fluorite-type LuH2 (#225); optB88-vdW; D(E) averaged from about 0.4 eV below to about 0.4 eV above E_F 0.197 states/eV per atom
MgZnSi (P-62m); r2SCAN-L; mean atomic volume 16.6 Å³ per atom